First-principles data

- ZnTe (zinc telluride) (F-43m), substitutional Cd on the Zn site at the Zn-core 30° Shockley partial, Burgers vector 1/6⟨112⟩, line along ⟨110⟩, glide plane (111), core structure: glide set, unreconstructed, one defect per 17.3 Å of line: HSE06 on r2SCAN geometries (remark: the same calculation in r2SCAN missed its lab check in Si) binding energy to the dislocation (positive if they attract, Fermi level 0.5 eV above the valence band) 0.10 eV, binding energy to the dislocation (positive if they attract, Fermi level 1.39 eV above the valence band) 0.13 eV
- regular Si-Si bond with an added S atom near the SiO<sub>2</sub>/Si<sub>0.5</sub>Ge<sub>0.5</sub>(001) interface, Si<sub>0.5</sub>Ge<sub>0.5</sub> strained to Si, 1.6 Å into the Si0.5Ge0.5 from interface 1: HISS (remark: one site in one model; not checked against measurements) binding energy (positive if bound) relative to a free S atom (charge 0 before and after) 3.52 eV, binding energy (positive if bound) relative to a free S atom (Fermi level at the VBM of Si0.5Ge0.5) 3.52 eV, binding energy (positive if bound) relative to a free S atom (Fermi level at mid-gap of Si0.5Ge0.5) 3.52 eV, binding energy (positive if bound) relative to a free S atom (Fermi level at the CBM of Si0.5Ge0.5) 3.52 eV
- HCN(ad) → CN(ad) + H(ad) on Al/Ir-terminated IrAl(110) precovered with 15.6 × 10¹⁴ Al atoms/cm², 1.02 nm² cell: optB88-vdW//rev-vdW-DF2 (remark: not checked against measurements; the surface itself rearranges) reaction energy (each species adsorbed separately) 0.86 eV
- In_n cluster (n = 2) on silylated α-cristobalite SiO<sub>2</sub>(101) (OSiMe3 coverage 2.4 nm⁻², OH coverage 2.4 nm⁻²), lowest form found, unreacted with the surface: DFT (PBEsol) (remark: the same calculation in r2SCAN+rVV10 missed its lab check; an atom lies within the surface) binding energy per atom against free atoms (positive if bound) 0.88 eV
- the gas-phase insertion SiH2I2 + SiF2 → SiH2ISiF2I: r2SCAN-D4//ωB97X-D3(BJ) (remark: the same calculation in ωB97M-V missed its lab check on activation energies) activation enthalpy at 298 K (from separated reactants, singlet path) 25.2 kJ/mol
- oxygen vacancy in amorphous indium–tin oxide (In:Sn atomic ratio 5:1), mean over sites, Fermi level at the conduction band minimum, against ½O2: DD-PBE0 (remark: a learned potential made the glass; not checked against measurements; some of its traps are shallow in r2SCAN, and may ionise in a larger cell; at some sites another trap is over 1 eV lower) formation energy (charge 0) 3.31 eV
- the gas-phase ligand exchange HfI4 + In(CH3)3 → Hf(CH3)I3 + In(CH3)2I: PW6B95-D3(BJ)//ωB97X-D3(BJ) (remark: not checked against measurements) transition-state enthalpy at 298 K (relative to the separated reactants, singlet path, step 1 of 2) -25.1 kJ/mol
- rhombohedral LaAlO3 (R-3c), Cu on Al's site, net spin 1 μB at charge -1 and 0 μB at charge -2: r2SCAN meta-GGA (remark: such energies were too low in their lab check) vertical photoionization energy (electron release from charge -2) 1.98 eV, vertical emission energy if radiative (hole capture at charge -2) 2.41 eV
- ZrN (Fm-3m), in tension along [111], other stresses relaxed: r2SCAN meta-GGA (remark: past the first instability in r2SCAN) transverse strain (perpendicular to the load and to [1-10], at 35% tensile strain) -4.2 %, transverse strain (perpendicular to the load and to [1-10], at 37.5% tensile strain) -4.1 %, transverse strain (perpendicular to the load and to [1-10], at 40% tensile strain) -4.1 %, transverse strain (perpendicular to the load and to [1-10], at 42.5% tensile strain) -4.2 %, transverse strain (perpendicular to the load and to [1-10], at 45% tensile strain) -4.2 %, transverse strain (perpendicular to the load and to [1-10], at 47.5% tensile strain) -4.4 %
- monoclinic ZrO2 (P21/c), vanadium (V, which isn't a vacancy) on Zr's site, net spin 1 μB at charge +2 and 0 μB at charge +1: DD-r2SCAN (remark: the same atoms are lower as another defect; from an extrapolated curve; such values missed their lab check) relaxation energy (charge +2, from the geometry of charge +1) 1.16 eV, Huang Rhys factor (charge +2, from the geometry of charge +1) 29
- GaF<sub>3</sub>(01-12) with an extra GaF<sub>3</sub> formula unit, reaction Ga* + F* + Zn(C2H5)2(g) → Ga(C2H5)* + ZnF(C2H5)(g) at the added Ga atom (originally bonded to 6 F), 2.01 nm² cell: RPBE//r2SCAN+rVV10 (remark: not checked against measurements) reaction energy of the ligand's uptake -0.83 eV
- OH-terminated amorphous InGaZnO<sub>4</sub> (6.9 OH nm⁻²), band of the O-H stretch of hydrogen-bonded OH bonded to Al, Ga and In (one mode per cell) at the reacting site after the step O-H* + O-AlMe2* → (O)2AlMe* + CH4 (earlier: AlMe3 monomer binds at O-H and loses Me as CH4), 1.2 nm² cell: DFT (PBEsol) (remark: one small patch, and a learned potential made the glass; another conformer than in r2SCAN+rVV10; the product may have lower forms) mean length of the stretching bonds 1.014 Å
- corundum (aluminum oxide), (Ge<sub>Al</sub> + C<sub>O</sub>) complex, charge 0, spin 1/2, about C1 symmetry, nucleus: O with 3 Al at 1.87 to 1.99 Å and 1 Ge at 2.03 Å, 2.76 Å from the atom with the most spin: r2SCAN on HSE06 geometries quadrupole coupling eQVzz/h of ¹⁷O 2.85 MHz, net spin on the atom (in its Voronoi cell) 0.021 electrons
- fluorinated wurtzite ZnO(10-10), with 11.9 F per nm², ligand transfer F* + SiHCl3 → Cl* + SiHFCl2, which hands Cl to a top Zn atom (originally bonded to 4 F and 1 O), 1.34 nm² cell: HSE06-D3(BJ)//r2SCAN+rVV10 (remark: not checked against measurements; the by-product is still bonded; the surface is metastable, as it has a lower form) reaction energy (from the separated reactants to the adsorbed products, before desorption) -0.12 eV
- AlH<sub>3</sub>* → AlH<sub>2</sub>* + H* on θ-CuAl<sub>2</sub>(101) (Al/Cu-terminated): RPBE//rev-vdW-DF2 (remark: this method puts whole depositions too far uphill) reaction energy (each species adsorbed separately) -0.12 eV
- W (tungsten) (Im-3m), vacancy-assisted diffusion of substitutional palladium on tungsten sites, path: the lowest for long-range travel: RPBE (remark: the same calculation in PBEsol missed its lab check) lowest principal value of the saddle's elastic dipole less the ground state's orientation average (positive if it expands the crystal) -3.8 eV, middle principal value of the saddle's elastic dipole less the ground state's orientation average (positive if it expands the crystal) 3.8 eV, highest principal value of the saddle's elastic dipole less the ground state's orientation average (positive if it expands the crystal) 5.9 eV
- HfO<sub>2</sub> (hafnia) (Pca2<sub>1</sub>), (Sc<sub>Hf</sub> + N<sub>O</sub>) complex, charge +1, spin 1/2, on the O site with 3 Hf at a mean 2.10 Å, about C1 symmetry, nucleus: Hf with 7 O at 2.09 to 2.29 Å, 3.08 Å from the atom with the most spin: r2SCAN on HSE06 geometries (remark: the electron may be partly the host's own; the isotropic part lacks core polarization) isotropic ¹⁷⁷Hf hyperfine coupling a 27.5 MHz, axial ¹⁷⁷Hf hyperfine coupling b (A∥ = a + 2b) 2.40 MHz
- reactant adduct in the vapor-phase protolysis step Mo(CH<sub>3</sub>O)Cl<sub>4</sub> + CH<sub>3</sub>OH → Mo(CH<sub>3</sub>O)<sub>2</sub>Cl<sub>3</sub> + HCl, doublet: r2SCAN-D4//ωB97X-D3(BJ) (remark: not checked against measurements) enthalpy at 298 K relative to the separated reactants -79.7 kJ/mol
- O diffusion along the fcc-Cu (001) Σ5 twist grain boundary: DFT (PBEsol) (remark: the same calculation in r2SCAN missed its lab check) activation energy including any defect formation (along [310]) 0.26 eV, activation energy including any defect formation (along [-130]) 0.25 eV, activation energy in the easiest direction minus the bulk's -0.33 eV, activation energy in the easiest direction minus the bulk's, plus the segregation energy -1.21 eV
- BN (F-43m), Sn on B's site next to a vacancy of B, in the lowest form on its migration path: DFT (PBEsol) (remark: not checked against measurements) relaxation volume (charge -2, Fermi level at the valence band top) 16.5 Å³, relaxation volume (charge -2, Fermi level at the conduction band bottom) 15.7 Å³
- tetragonal MoSi<sub>2</sub>(110) surface (Mo/Si-terminated) containing one Zn-on-Mo point defect 4.6 Å deep: RPBE on rescaled rev-vdW-DF2 geometries (remark: the same calculation in rev-vdW-DF2 missed its lab check on pure metals) substitution energy (Zn taken from solid Zn, Mo returned to solid Mo) 3.67 eV
- In<sub>2</sub>O<sub>3</sub> in the amorphous state, In atom (bonded to 6 O; 3.56 Å from the defect) at an O vacancy with one H 2.8 Å away (charge -1; as H on metal; the missing O was bonded to 4 In; the metals nearest to the vacant site are In at 1.8 Å, In at 2.1 Å, In at 2.1 Å, In at 2.6 Å and In at 3.7 Å): r2SCAN meta-GGA (remark: such values missed their lab check, which had only other elements; a learned potential made the glass; it may ionize in a larger cell; metals trap two of the electrons, and in HSE06 such forms are almost never as stable as charge +1; the sign means little, as η is near 1) quadrupole coupling C_Q of ¹¹⁵In 131 MHz, field-gradient asymmetry η 0.95
- the reaction HCHO* → HCO* + H* on Ir(111) precovered with 2.9 PF3 per nm², 1.03 nm² cell: rev-vdW-DF2 (remark: this method missed its lab check on clean surfaces' barriers; any barrier to entering the layer is left out; the saddle is mainly another motion than the bond's breaking) energy of the transition state relative to the gas-phase reactant -0.94 eV
- In-Zn-O in the amorphous phase (In:Zn at. ratio 1:2), O atom (neighbours Zn at 1.93 Å (which has 3 O), Zn at 2.01 Å (4 O), In at 2.18 Å (6 O), In at 2.20 Å (5 O); 2.59 Å from the defect) at an O vacancy (charge +2; the missing O was bonded to 3 In and 1 Zn; nearest metals In at 2.2 Å, Zn at 2.2 Å, In at 2.5 Å, In at 2.5 Å and Zn at 3.2 Å): r2SCAN ΔSCF (remark: not checked against measurements; a learned potential made the glass; includes a lasting rearrangement of the glass; without the cell's charged background, about 0.2 eV higher per unit of positive charge) core-level O 1s binding-energy shift (relative to its element's mean in the defect-free film) 0.31 eV
- gas-phase formation of Al(C<sub>2</sub>H<sub>5</sub>)I<sub>2</sub> and C<sub>2</sub>H<sub>6</sub> from Al(C<sub>2</sub>H<sub>5</sub>)<sub>2</sub>I and HI by protonolysis: ωB97X-D3(BJ) activation entropy at 298 K and 1 bar (from separated reactants, singlet path) -149.1 J/(mol K), zero-point contribution to the activation enthalpy (from separated reactants, singlet path) 2.2 kJ/mol
- amorphous Ta2O5, reaction Ta-O + HCl → Ta-Cl + H-O of one molecule with one Ta-O bond, at one 1.93 Å bond picked as typical, with the attacked Ta bonded to 5 O, and the leaving O to 2 Ta at an angle of 135° to the bond: r2SCAN+rVV10 (remark: a learned potential made the glass; other bonds change too; the molecule falls apart with no barrier; the attacked bond doesn't fully break) zero-point correction to the reaction energy (from the free gas and the empty glass) 0.15 eV
- wurtzite AlN (P63mc), Mg on Al's site next to a vacancy of N, charge +1, spin 1/2, about Cs symmetry, nucleus: Al with 4 N at 1.86 to 1.92 Å, 2.97 Å from the atom with the most spin, mean of 2 alike: DD-PBE0 on HSE06 geometries (remark: rough, as it's sensitive to the k-mesh; the isotropic part lacks core polarization) isotropic ²⁷Al hyperfine coupling a 9.18 MHz, axial ²⁷Al hyperfine coupling b (A∥ = a + 2b) 0.64 MHz
- Re3 on S-deficient monolayer MoS<sub>2</sub> (freestanding, one S vacancy per 16 top S sites), lowest heaped or upright form: r2SCAN+rVV10 shortest Re-Re distance within the cluster 2.21 Å, shortest distance to a surface S atom 2.38 Å, net Bader charge on the cluster 0.65 e, net Hirshfeld spin moment on the cluster 1.2 μB, adhesion energy against the free cluster frozen in this shape (positive if bound) 7.34 eV
- zinc-blende GaAs (F-43m), Zn on Ga's site next to interstitial H, charge 0, C3v symmetry, local vibrational mode: the highest of 2, mainly a stretch of As-H: PBEsol at r2SCAN's lattice (remark: rough, as the stretch pulls hard on its neighbours) harmonic wavenumber (64-site cell, one k-point) 2085 cm-1
- wurtzite gallium(III) nitride, (H<sub>i</sub> + Fe<sub>Ga</sub>) complex, net spin 5 μB at charge +1 and 4 μB at charge 0, in a metastable form at charge 0: r2SCAN + one-dimensional multiphonon theory with HSE06 coupling (remark: the carrier changes its orbital on the way; from an extrapolated curve; other routes probably dominate; such values missed their lab check badly, and real capture can be far faster) direct multiphonon capture cross-section at 300 K (electron capture at charge +1) 1.4e-14 cm²
- bare Pt(111) surface, ordered monolayer of the phosphonic acid C12H27O3P (R-PO(OH)2 → RPO3H* + ½ H2, R = dodecyl), 3.75 molecules per nm², 1 per cell: BEEF-vdW on rev-vdW-DF2 geometries (remark: not checked against measurements) reaction energy per molecule (from the uncoated surface and the gas, negative if favourable) -1.06 eV, work function of the uncoated surface 5.92 eV
- aqueous [Ce(C6H5O7)(OH)(H2O)4]⁻, dodecahedral, doublet, ligand bound by 1 alcohol OH and 2 carboxyl O, protonated at coordinated alcohol O; ligand, in any protonation state: citrate: ωB97M-V/SMD//B3LYP-D4 with 12 explicit outer waters total intrinsic atomic orbital charge on the outer waters -0.35 e